DFT results

With r²SCAN, we obtain for ZrSn3O8 (space group P2) a V/N of 12.0 Å³/atom.
Calculations on 1T-TiSSe with rVV10 yield a volumetric mass density of 4.173 g/cc, a mean nearest-neighbor separation of 2.485 Å, an a of 3.505 Å, a lattice parameter c of 5.943 Å and an average of the 6 shortest interatomic distances from the Ti site of 2.514 Å.
With GGA-PBEsol, we obtain for cesium iodide (space group Fm-3m) ((001)-plane biaxial strain: +1.5%) a volumetric mass density of 3.761 g/cc, a mean nearest-neighbor separation of 3.810 Å, a shortest Cs–neighbor distance in the first coordination shell of 3.810 Å, a maximum distance from Cs to its first-shell neighbors of 3.880 Å and a relative change in the (001) interplanar spacing of -0.309 %. As measured, unstrained CsI (Pm-3m) has a density of 4.51 g/cm³ (298 K, unactivated).
With PBE+D3(BJ), we obtain for Zr2WMoS8 (space group Pm) ((001)-plane biaxial strain: +3%) a maximum distance from Zr to its first-shell neighbors of 2.638 Å and a relative change in the (001) interplanar spacing of -1.580 %.
Calculations on NaZn2 (space group Fd-3m) (at 2.5 GPa) with PET-OMat-S (machine-learned potential) yield a V/N of 17.9 Å³/atom.
Calculations on a 2D sheet of HfSnS2Se2 (+3% in-plane uniaxial strain perpendicular to the shortest lattice vector) with GGA-PBE yield an E_strain of 4.677 meV atom⁻¹ and a 2D uniaxial stress σ (positive in tension) of 1.064 N/m.
Calculations on HfTi3O8 (space group C222) (uniaxial [010] strain of -1.2%) with LDA (remark: doubtful) yield an orientationally averaged effective hole mass (harmonic average) of 2.158 m₀.
With vdW-DF-C09, we obtain for 1T-niobium ditelluride (space group P-3m1) ((0001)-plane biaxial strain: -3%) a DOS within ~0.2 eV of E_F of 0.717 states/eV per atom, an average v_F of 4.403 10⁵ m/s, an E_strain of 19.66 meV atom⁻¹ and a mean in-plane stress σ_∥ (positive = tensile) of -3.705 GPa.